Simulation summary

LAK ΔSCF on r2SCAN geometries gives a Ga atom (neighbours O at 1.85, 1.89, 2.00 and 2.04 Å; H at 1.60 Å; nearest metal Ga at 2.92 Å; 1.6 Å from the defect) at an O vacancy with one H 4.1 Å away (charge +1; as H on metal; the missing O was bonded to 3 Ga; the metals nearest to the vacant site are Ga at 2.2 Å, Ga at 2.6 Å, Ga at 2.9 Å, Ga at 3.1 Å and Ga at 3.1 Å) in amorphous In-Ga oxide (In:Ga = 1:5) (remark: not checked against measurements; a learned potential made the glass; without the cell's charged background, about 0.2 eV higher per unit of positive charge) a Ga 2p XPS binding energy shift vs. the mean over Ga atoms in the defect-free film of -0.27 eV. LC-ωPBE-D3(BJ)/SMD//B3LYP-D4 predicts that the aqueous cleavage of the Si-H bond of Si-H on the dimer of a nine-atom cage cut from Si(100) and capped with H (a cluster model of silicon) by acid hydrolysis with H3O⁺ (3 further explicit waters, etchant at 1 mol/L, direct path with no adduct) (remark: this method missed its lab check; the change with temperature is unreliable; probably too high, as the hydronium must stay beside the bond) has a common logarithm of the transition-state theory (TST) rate per bond per second in 1 molar etchant at 80 °C of -15.1 and a common logarithm of the transition-state theory (TST) rate per bond per second in 1 molar etchant at 160 °C of -11.7. r2SCAN on HSE06 geometries gives the complex formed by substitutional P on the Si site and a missing Hf atom in tetragonal hafnium(IV) silicate (I4₁/amd) (charge 0, spin 1/2, about C1 symmetry, nucleus: Si with 4 O at 1.61 to 1.70 Å, 1.7 Å from the atom with the most spin) (remark: this charge is never the stable one) an atomic spin population (Voronoi partitioning) of -0.008 electrons. PBEsol predicts that the band of the O-H stretch of hydrogen-bonded OH bonded to three Al (the lower in wavenumber of 2 such; one mode per cell) at the reacting site after the step O-H* + HfCl4 → O-HfCl3* + HCl on hydroxylated alpha-Al₂O₃ (11̄02) carrying 4.1 × 10¹⁴ terminal and 4.1 × 10¹⁴ bridging OH per cm² (cell area 1.2 nm²) (remark: not checked against measurements; the product may have lower forms) has a per-cell infrared absorption intensity for light polarized normal to the surface of 150 km/mol. LAK with a full core hole on r2SCAN geometries predicts that an O atom (neighbours In at 2.02 Å (which has 5 O), In at 2.05 Å (5 O), In at 2.19 Å (6 O); 2.14 Å from the defect) at an O vacancy (charge +2; the missing O was bonded to 4 In; nearest metals In at 2.3 Å, In at 2.3 Å, In at 2.5 Å, In at 2.7 Å and Ga at 3.8 Å) in amorphous indium gallium oxide with an atomic In:Ga ratio of 2:1 (remark: such values missed their lab check; a learned potential made the glass) has an oxygen K-edge absorption threshold shift ΔE relative to the same atom in the absence of the defect of -0.97 eV and a change in oxygen K-edge X-ray absorption centroid energy from that of the same atom without the defect of -0.13 eV. ωB97M-V//ωB97X-D3(BJ) gives Sn(C₂H₅)₂(CH₃)₂ + Zn(C₂H₅)₂ → Sn(C₂H₅)₃(CH₃) + Zn(C₂H₅)(CH₃) (gas-phase ligand exchange) a transmission coefficient κ (Eckart tunneling, highest TS, 100 °C) of 1, a transmission coefficient κ (Eckart tunneling, highest TS, 200 °C) of 1, a transmission coefficient κ (Eckart tunneling, highest TS, 300 °C) of 1 and a transmission coefficient κ (Eckart tunneling, highest TS, 400 °C) of 1. PBEsol (partly with r2SCAN force constants) + T-matrix and Boltzmann transport gives substitutional Re on the C site in 4H-carborundum (P6₃mc) (4H, C k site, charge state +1, 2 unpaired electrons, off-site Re, free-carrier scattering neglected, defect concentration 1×10²⁰ cm⁻³) (remark: the same calculation in r2SCAN missed its lab check on dopants that give free carriers; the defect's scattering is probably a little low; leaves out scattering by the defect's spin or reorientation; from a small supercell, whose images affect the defect strongly) a κ_lat perpendicular to c at 300 K of 103 W/m·K and a lattice thermal conductivity along the c axis at 300 K of 95.8 W/m·K. TASK predicts that a near-interface P–H complex (P on the Si site) in Si₄O₅N₂/Si(001) (at a depth of 7.7 Å in the Si from interface 1) (remark: one site in one model; shallow levels aren't counted; its depth differs with its charge) has a thermodynamically stable charge state with the Fermi level at the Si valence band maximum of 2 e and a defect charge state with the Fermi level at the Si conduction band edge of 0.00 e. HSE06 gives Ca on Sn's site in rutile SnO2 (P42/mnm) (charge 0, spin 1, about C2v symmetry, nucleus: Sn with 6 O at 1.96 to 2.14 Å, 2.14 Å from the atom with the most spin, mean of 2 alike) an atomic spin population (Voronoi partitioning) of -0.006 electrons, a l = 0 projected spin population in the atom's PAW sphere of -0.003 electrons, a PAW-sphere p spin population of the atom of -0.007 electrons, a d-projected spin magnetization within the atom's PAW sphere of -0.003 electrons and an atomic f spin population ρ_f (PAW sphere) of 0.001 electrons. rev-vdW-DF2 gives an ordered monolayer of the carboxylic acid C7H5F9O2 (R-COOH → RCOO* + ½ H2, R = 1H,1H,2H,2H-perfluorohexyl) on pristine Co(0001) (surface density 3.17 molecules per nm², 1 in each cell) a number of gauche dihedrals in the tail chains of 0 per cell, an average number of bonds to the surface of 2 per molecule and a bond length ⟨r(O_mol–Co_surf)⟩ of 1.98 Å. HSE06 predicts that the complex formed by substitutional Cd on the Ga site and substitutional Sn on the Ga site in gallium mononitride (charge +1, spin 1/2, about Cs symmetry, nucleus: Ga with 4 N at 1.94 to 1.95 Å, 4.35 Å from the atom with the most spin, mean of 2 alike) has a ⁶⁹Ga quadrupolar coupling constant C_Q of 2.84 MHz, an EFG asymmetry (V_xx − V_yy)/V_zz of 0.72, an atomic spin population (Voronoi partitioning) of 0.000 electrons, a l = 0 projected spin population in the atom's PAW sphere of -0.001 electrons and a d-projected spin magnetization within the atom's PAW sphere of 0.001 electrons. r2SCAN gives Bi on Nb's site in NbSi2 (P6222) a Bader charge on Bi of 0.30 e, a magnetic moment on the Bi atom of 0 μB, a defect relaxation volume of 16.5 Å^3, a d_min(Bi-Si) of 2.78 Å and a d_min(Bi-Nb) of 3.26 Å. HSE06 predicts that substitutional Cr on the Hf site in ordered Hf₀.₅Zr₀.₅O₂ (Pc) (polar orthorhombic phase, Hf and Zr in alternate (001) planes, charge -2, spin 2, about C1 symmetry, nucleus: O with 1 Cr at 2.05 Å, 1 Hf at 2.07 Å and 1 Zr at 2.07 Å, 2.05 Å from the atom with the most spin) has a PAW-sphere p spin population of the atom of -0.006 electrons. rev-vdW-DF2 predicts that Al(N(CH3)2)3 adsorbed on Al/Ni-terminated NiAl(110) precovered with 6.1 Cl per nm² (surface cell area 1.64 nm²) (remark: the search may have missed a lower arrangement of the layer) has a net QTAIM charge on the adsorbate of -0.17 e, an adsorption-induced work function change of -0.68 eV and a harmonic ν_max of the adsorbate of 3049 cm^-1. transition-state theory on RPBE//r2SCAN+rVV10 predicts that the reaction Te (adatom) + As (top layer) → Te (top layer) + As (adatom) (an adatom's exchange into the top layer) on clean (110)-oriented GaAs surface (1.35 nm² surface cell) (remark: not checked against measurements) has a log10 of the rate coefficient for crossing the barrier, in s⁻¹, at 400 °C of 7.0, a log10 of the rate coefficient for crossing the barrier, in s⁻¹, at 550 °C of 8.1 and a log10 of the rate coefficient for crossing the barrier, in s⁻¹, at 700 °C of 8.8. ωB97M-V/SMD//B3LYP-D4 predicts that the NH₃-assisted aqueous-phase reaction GeH(GeH₃)(OH)-GeH₃ + H2O (Ge–Ge cleavage, Ge cluster model) (3 added explicit waters, c(etchant) = 1 mol/L, along the associative path) (remark: this method missed its lab check; ωB97M-V's barriers for Ge and SiGe are far above those from measured etch rates) has a gas-phase electronic contribution to the activation free energy at 25 °C of 73.5 kJ/mol, a continuum solvation correction ΔΔG_solv to the free-energy barrier at 25 °C of -10.8 kJ/mol, a ZPE contribution to ΔG‡ at 25 °C of -3.8 kJ/mol, a thermal enthalpy contribution to ΔG‡ at 25 °C of -2.4 kJ/mol and a −TΔS contribution to ΔG‡ at 25 °C of 59.4 kJ/mol. r2SCAN predicts that a Ga atom (bonded to 4 O; 3.68 Å from the defect) at an O vacancy (charge +2; the missing O was bonded to 2 Ga and 1 Zn; nearest metals Ga at 2.0 Å, Ga at 2.1 Å, Zn at 2.1 Å, Ga at 2.2 Å and Ga at 3.2 Å) in amorphous gallium zinc oxide with an atomic Ga:Zn ratio of 1:1 (remark: such values missed their lab check; a learned potential made the glass; includes a lasting rearrangement of the glass) has a C_Q (e²qQ/h) of ⁷¹Ga of -14.0 MHz and an electric-field-gradient (EFG) asymmetry η of 0.14. detailed balance with unit sticking on optB88-vdW//rev-vdW-DF2 gives Al(CH3CH(CH2)CH3)2(dmap) adsorbed on Al-terminated Ni2Al3(10-11) (dmap: 1-dimethylamino-2-propoxide) (remark: the same calculation in rev-vdW-DF2 missed its lab check on binding energies) a log10 of the desorption rate constant in s⁻¹ at 200 °C of -2.9, a log10 of the desorption rate constant in s⁻¹ at 300 °C of 1.0 and a log10 of the desorption rate constant in s⁻¹ at 400 °C of 3.7. HSE06 gives polar orthorhombic (Pca21) ZrO₂ with S on 1.56% of the anion sites (no applied stress or strain, modeled with a Zr₃₂O₆₃S cell) (remark: not checked against measurements) a polycrystalline bulk modulus in the Hill approximation of 201 GPa and a VRH shear modulus of 105 GPa. HSE06 gives wurtzite GaN with Mg on 16.7% of the cation sites and Sn on 16.7% of the cation sites (stress-free, one quasi-random Ga32Mg8Sn8N48 cell, single domain) (remark: not checked against measurements) a piezoelectric constant e33 of 1.04 C/m2, a piezoelectric constant e31 of -0.48 C/m2, a piezoelectric constant e15 of -0.33 C/m2 and an effective thin-film piezoelectric coefficient e31,f of -0.79 C/m2. LC-ωPBE-D3(BJ)/SMD//B3LYP-D4 gives the aqueous cleavage of the Si-N bond of Si(SiH3)2(NH2)-NHSiH3 (a cluster model of silicon-rich nitride) by F⁻ (3 added explicit waters, c(etchant) = 1 mol/L, along the associative path) (remark: this method missed its lab check; no saddle was found, so a constrained structure stands in for it) a G_rel of the 3rd TS (Si-N bond-breaking step, T = 25 °C, zero at isolated reactants) of 88.2 kJ/mol. RPBE + defect scattering theory predicts that the complex formed by a N interstitial defect and a missing Al atom in tetragonal titanium trialuminide (I4/mmm) (Al vacancy on the 4d site, D0_22 structure) (remark: not checked against measurements) has a direction-averaged residual resistivity per atomic percent in the dilute limit of 25.2 μΩ cm per at.%. optB88-vdW on rev-vdW-DF2 geometries predicts that an ordered monolayer of the aminosilane C14H16F17NSi (O-H* + R-SiMe2(NMe2) → O-SiMe2R* + HNMe2, R = 1H,1H,2H,2H-perfluorodecyl) on hydroxylated wurtzite ZnO(0001), with 5.6 bridging OH per nm² (remark: this kind of calculation missed its lab check; the polar slab has an unscreened field) has an optimal packing density in terms of energy per molecule, comparing 2.22 and 2.77 of 2.77 molecules/nm². PBEsol on r2SCAN geometries predicts that substitutional vanadium on the Ni site in orthorhombic dinickel silicide (Pnma) (lowest-energy inequivalent site, rich limits bounded by the elemental phases or spontaneous vacancy formation, competing compounds not considered) (remark: not checked against measurements) has a solution energy of V under Ni-rich conditions, relative to bulk V of 0.77 eV and a solution energy of V under Si-rich conditions, relative to bulk V of -0.17 eV. rev-vdW-DF2 gives N₂H₄ adsorbed on Mo(321) with an I precoverage of 5.4 nm⁻² (surface cell area 1.11 nm²) (remark: this method missed its lab check on clean surfaces) an energy of adsorption (negative = exothermic) of -1.28 eV and a coverage-induced change in adsorption energy from the clean surface (positive if weaker) of 0.59 eV. transition-state theory on PBEsol with r2SCAN+rVV10's prefactor gives an individual manganese atom adsorbed on the (100) surface of copper under an equibiaxial compressive strain of 1.5% (remark: not checked against measurements) a Γ_hop per path in the easiest direction at 25 °C of 32000 s⁻¹, a Γ_hop per path in the easiest direction at 100 °C of 1.3e+06 s⁻¹, a Γ_hop per path in the easiest direction at 250 °C of 8.9e+07 s⁻¹ and a Γ_hop per path in the easiest direction at 400 °C of 9.2e+08 s⁻¹. RPBE//r2SCAN+rVV10 gives the etch reaction MgCl2(s) + 2 CH3SH(g) → Mg(SCH3)2(g) + 2 HCl(g) of MgCl₂(s) (R-3m) (remark: only r2SCAN+rVV10 has a lab check's verdict) an overall ΔE per removed atom of 3.23 eV. RPBE on rescaled r2SCAN geometries predicts that cleavage on the (211) plane of CoAl (Pm-3m) (cut between atomic planes 1.15 Å apart, with Co and Al outermost on both sides) (remark: not checked against measurements) has a Griffith work of fracture after relaxation in a 1×1 in-plane cell (both fracture surfaces together) of 4.65 J/m^2. LDA gives Pca2₁ Hf₀.₅Zr₀.₅O₂ with Sr on 3.12% and W on 3.12% of the cation sites (zero stress, single Hf₁₅Zr₁₅SrWO₆₄ SQS cell, homogeneous polarization switching with polar and spacer layers interchanged) (remark: the same calculation in r2SCAN+rVV10 missed its lab check; real films switch at far lower fields) a forward intrinsic coercive field (maximum-slope estimate from the switching path) of 12.1 MV/cm and an intrinsic coercive field from the maximum slope of the switching path, backward of 11.1 MV/cm. LC-ωPBE-D3(BJ)/SMD//B3LYP-D4 gives the aqueous-phase reaction ScCl₂(H₂O)-NHSc(OH)₂(H₂O) + H₂O₂ breaking the Sc-N bond but not the O-O bond of H₂O₂ (cluster model of ScN) (3 additional explicit water molecules, 1 M etchant, pathway in which the metal first binds the incoming group) (remark: this method missed its lab check; no saddle was found, so a constrained structure stands in for it; includes the metal's uptake of water; the metal may hold too few waters; forms with a further bridge, which can be much lower, were left out) a G_rel of the 3rd TS (Sc-N bond-breaking step, T = 25 °C, zero at isolated reactants) of -39.9 kJ/mol. B3LYP-D4/C-PCM gives the first TS on the Si–O cleavage pathway for water attack on the SiO₂ model cluster Si(OSiH₃)(OH)₂-OH in aqueous solution (3 further explicit waters, in pure water, associative path; at this point: Si-O forms) a Si–O(leaving group) distance of 1.658 Å, an absolute value of the imaginary frequency of 121 cm^-1, a length of the partially formed Si-O bond of 2.232 Å and an angle θ between the incipient bond and the bond to the leaving group (LG) of 81 deg. ωB97M-V//r2SCAN+rVV10 predicts that F₂ on amorphous HfO₂ with fluorine at 6.7 per nm² (coverage 0.84 per nm², reacted: split into 2 × F (on Hf), 1 F-F bond opened) (remark: not checked against measurements; one small patch, and a learned potential made the glass; the surface is metastable, as it has a lower form; other products may be lower) has an adsorption energy with surface reaction, referenced to the gas-phase molecule (exothermic negative) of -3.97 eV.